At the r2SCAN meta-GGA level, orthorhombic Au3Ga in #44 shows a V_zz at the Ga nucleus of -3.35 ×10²¹ V/m², a Ga quadrupolar asymmetry parameter η_Q of 0.42, an absolute value of the nuclear quadrupole coupling constant of gallium of 13.8 MHz and a highest nuclear quadrupole resonance frequency of gallium of 7.12 MHz.
At the r2SCAN meta-GGA level, SrPtIn3 in Pnma shows a V_zz at the Sr nucleus of 3.86 ×10²¹ V/m², a Sr quadrupolar asymmetry parameter η_Q of 0.63, an absolute value of the nuclear quadrupole coupling constant of strontium of 28.4 MHz and a highest nuclear quadrupole resonance frequency of strontium of 4.59 MHz.
At the r2SCAN meta-GGA level, monoclinic CoCr2Se3S in #8 shows a V_zz at the Co nucleus of 6.77 ×10²¹ V/m², a Co quadrupolar asymmetry parameter η_Q of 0.85, an absolute value of the nuclear quadrupole coupling constant of cobalt of 68.8 MHz, a highest nuclear quadrupole resonance frequency of cobalt of 13.6 MHz, a V_zz at the S nucleus of 2.67 ×10²¹ V/m² and a S quadrupolar asymmetry parameter η_Q of 0.50.
According to r2SCAN+rVV10, rhombohedral BiAuSeS in #160 has a V_zz at the Bi nucleus of 2.86 ×10²¹ V/m², a Bi quadrupolar asymmetry parameter η_Q of 0.00, an absolute value of the nuclear quadrupole coupling constant of bismuth of 29.2 MHz, a highest nuclear quadrupole resonance frequency of bismuth of 4.86 MHz, a V_zz at the Se nucleus of 8.92 ×10²¹ V/m² and a Se quadrupolar asymmetry parameter η_Q of 0.00.
At the r2SCAN meta-GGA level, tetragonal LaMgZnGa2 in #119 shows a V_zz at the La nucleus of 8.31 ×10²¹ V/m², a La quadrupolar asymmetry parameter η_Q of 0.00, an absolute value of the nuclear quadrupole coupling constant of lanthanum of 41.4 MHz, a highest nuclear quadrupole resonance frequency of lanthanum of 8.87 MHz, a V_zz at the Mg nucleus of -1.16 ×10²¹ V/m² and a Mg quadrupolar asymmetry parameter η_Q of 0.00.
According to r2SCAN+rVV10, orthorhombic Cs2BeSnTe4 in #70 has a V_zz at the Cs nucleus of 4.50 ×10²¹ V/m², a Cs quadrupolar asymmetry parameter η_Q of 0.95, an absolute value of the nuclear quadrupole coupling constant of cesium of 0.373 MHz, a highest nuclear quadrupole resonance frequency of cesium of 0.072 MHz, a V_zz at the Be nucleus of 0.035 ×10²¹ V/m² and a Be quadrupolar asymmetry parameter η_Q of 0.96.
At the r2SCAN meta-GGA level, orthorhombic La2Ni2Si in #71 shows a V_zz at the La nucleus of 8.50 ×10²¹ V/m², a La quadrupolar asymmetry parameter η_Q of 0.82, an absolute value of the nuclear quadrupole coupling constant of lanthanum of 42.3 MHz, a highest nuclear quadrupole resonance frequency of lanthanum of 8.41 MHz, a V_zz at the Ni nucleus of 4.91 ×10²¹ V/m² and a Ni quadrupolar asymmetry parameter η_Q of 0.14.
According to r2SCAN meta-GGA, monoclinic Tl2Sb2OF10 in #13 has a V_zz at the Tl nucleus of -3.54 ×10²¹ V/m², a Tl quadrupolar asymmetry parameter η_Q of 0.94, a V_zz at the Sb nucleus of -6.70 ×10²¹ V/m², a Sb quadrupolar asymmetry parameter η_Q of 0.36, an absolute value of the nuclear quadrupole coupling constant of antimony of 87.9 MHz and a highest nuclear quadrupole resonance frequency of antimony of 25.7 MHz.
At the r2SCAN meta-GGA level, tetragonal La6PdAg in #139 shows a V_zz at the Pd nucleus of -2.83 ×10²¹ V/m², a Pd quadrupolar asymmetry parameter η_Q of 0.00, an absolute value of the nuclear quadrupole coupling constant of palladium of 45.2 MHz, a highest nuclear quadrupole resonance frequency of palladium of 13.6 MHz, a V_zz at the Ag nucleus of -5.05 ×10²¹ V/m² and an Ag quadrupolar asymmetry parameter η_Q of 0.00.
At the r2SCAN+rVV10 level, Na3La2UTe6 in C2/m shows a V_zz at the La nucleus of 1.34 ×10²¹ V/m², a La quadrupolar asymmetry parameter η_Q of 0.10, an absolute value of the nuclear quadrupole coupling constant of lanthanum of 6.65 MHz and a highest nuclear quadrupole resonance frequency of lanthanum of 1.42 MHz.
According to r2SCAN meta-GGA, Nb6GeSb in Pm-3 has a V_zz at the Nb nucleus of 5.20 ×10²¹ V/m², a Nb quadrupolar asymmetry parameter η_Q of 0.28, an absolute value of the nuclear quadrupole coupling constant of niobium of 40.2 MHz, a highest nuclear quadrupole resonance frequency of niobium of 6.66 MHz, a V_zz at the Ge nucleus of 0.00 ×10²¹ V/m² and a V_zz at the Sb nucleus of 0.00 ×10²¹ V/m².
According to r2SCAN+rVV10, orthorhombic SrYAuTe2Se in #63 has a V_zz at the Te nucleus of 25.4 ×10²¹ V/m², a Te quadrupolar asymmetry parameter η_Q of 0.04, a V_zz at the Se nucleus of -13.2 ×10²¹ V/m² and a Se quadrupolar asymmetry parameter η_Q of 0.77.